Simulation summary

Formula	Space group	Case	Method	Remark	Result
monoclinic Be4Li2NaKP4	C2/m, #12	-	PET-OMAD-S+D3(BJ) (machine-learned potential)	-	bulk modulus B0 58 GPa
KTl2NbSe4	I-42m	-	DD-RSH-CAM	-	calculated minimum direct energy gap 2.965 eV
Sm2CuAl	P4/mmm	-	GGA-PBEsol	-	magnetic moment per atom 2.92 μ_B/atom
trigonal Al3CuPt2	P-3m1, #164	-	EAM (force field)	without LO-TO splitting	highest optical phonon frequency at Γ 263 cm-1
orthorhombic Zn3STe2	Cmc21, #36	-	PET-OMAD-S (machine-learned potential)	-	enthalpy of formation -0.52 eV atom⁻¹
hexagonal InNb4C2Te	P-6m2, #187	-	HSE06	-	near-Fermi-level density of states (DOS, window half-width ≈ 0.2 eV) 0.419 states/eV per atom
monoclinic Sn3CdCaO8	Cm, #8	on the lattice of SrCaSn3O8	r²SCAN	-	low-frequency dielectric constant 11.3
rock-salt TiC	Fm-3m, #225	+1% uniaxial strain along [111]	GFN1-xTB (tight binding)	-	wavenumber of the lowest-lying optical phonon at the Brillouin zone centre (negative if imaginary) 374.6 cm-1
tetragonal SnInCu	P4/nmm, #129	-	GGA-PBEsol	-	elastic stiffness coefficient c33 112.2 GPa; elastic stiffness coefficient c44 23.21 GPa; free-carrier plasma energy averaged over all directions 7.315 eV; free-carrier plasma energy in the ab plane 7.441 eV; ħω_p,c 7.056 eV; bulk resistivity × MFP, directional mean 10.08 10⁻¹⁶ Ω m²
Li4CuNBrCl	Imm2	-1% biaxial strain in the (010) plane	GW (G0W0@r²SCAN)	-	calculated minimum direct energy gap 2.028 eV
tetragonal Hf2GeSb3	P-4m2, #115	-	r²SCAN	-	resistivity ρ at 300 K 40.5 micro-ohm cm
cubic GaAlMn6N2	Fm-3m, #225	-	optB88-vdW	-	calculated energy gap 0.00 eV
ScGa2	P6/mmm	-	GGA-PBEsol	-	near-Fermi-level density of states (DOS, window half-width ≈ 0.2 eV) 0.395 states/eV per atom; mean magnitude of the group velocity on the Fermi surface 5.689 10⁵ m/s
CdAlSiN3	P21	+1.5% biaxial strain in the (100) plane	HSEsol	-	wavenumber of the lowest-lying optical phonon at the Brillouin zone centre (negative if imaginary) 114.8 cm-1
tetragonal ordered In0.2Ga0.8P	I-4, #82	-	HSE06	-	calculated minimum direct energy gap 2.438 eV
tetragonal PbCsBr3	I4/mcm, #140	-	LDA	doubtful	average ε∞ 4.607; directionally averaged long-wavelength refractive index 2.146
trigonal Pt2ZrS2Te4	P3m1, #156	at 1 GPa	r²SCAN+rVV10	-	a-axis length 3.834 Å; unit-cell edge length c 16.65 Å; volumetric mass density 8.275 g/cm3; ⟨dNN⟩ 2.663 Å; distance from tellurium to the closest atom in its first coordination shell 2.643 Å; maximum first-shell bond length around tellurium 2.876 Å
Ti4PAsBiSb	P2/m	+1.5% biaxial strain in the (001) plane	r²SCAN	-	calculated energy gap 0.00 eV
rhombohedral ordered Mo1.5W1.5Pt	R32, #155	-	EAM (force field)	-	elastic stiffness coefficient c44 136.7 GPa; polycrystalline Poisson's ratio ν (Hill average) 0.327; longitudinal wave speed cL in a polycrystal 5.413 km s⁻¹; polycrystalline shear wave velocity 2.744 km s⁻¹; Debye temperature from elastic constants 360.8 K
tetragonal Pd2BaP4	I4/mmm, #139	-	LAK	-	near-Fermi-level density of states (DOS, window half-width ≈ 0.2 eV) 0.266 states/eV per atom
H2Mg2O3	P-3m1	-	BEEF-vdW	-	calculated energy gap 3.49 eV
NbS2F2	P-1	at 2 GPa	HSE06+D3(BJ)	-	wavenumber of the lowest-lying optical phonon at the Brillouin zone centre (negative if imaginary) 129.1 cm-1
orthorhombic BaAsF	Cmcm, #63	+2% biaxial strain in the (001) plane	r²SCAN	doubtful	near-Fermi-level density of states (DOS, window half-width ≈ 0.2 eV) 0.170 states/eV per atom
cubic RuYCsH6	F-43m, #216	-	r²SCAN	doubtful	CBM effective mass 1.73 m0